DFT results

tetragonal CaFe<sub>4</sub>Al<sub>8</sub> (#139), neutral Al-site vacancy (10-fold site), 26-atom cell, from the pure elements
functional: r²SCAN+rVV10
remark: doubtful: it includes the strain energy of another functional's geometry
ΔE<sub>f</sub>: 2.56 eV

Ti8CN4 (R-3m), neutral Ti vacancy (3-fold site), 26-atom cell, from the pure elements
functional: PBEsol
ΔE<sub>f</sub>: 3.16 eV

cubic MgIrRhAl (#216), neutral Al on the Rh site, 32-atom cell, from the pure elements
functional: r²SCAN+D3(BJ)
remark: doubtful
ΔE<sub>f</sub>: 0.89 eV

Al<sub>4</sub>GaInP<sub>6</sub> (P3m1), neutral V<sub>Al</sub> center (site 4 of 4), 48-atom cell, chemical potentials of the pure elements
functional: r²SCAN+D4
ΔE<sub>f</sub>: 5.16 eV